Simulation summary

At the PET-MAD-S 1.6+D3(BJ) (machine-learned potential) level, LiAsBr4 (R-3m) shows a frequency of the lowest Γ-point optical mode (negative values denote imaginary frequencies) of -66.65 cm-1.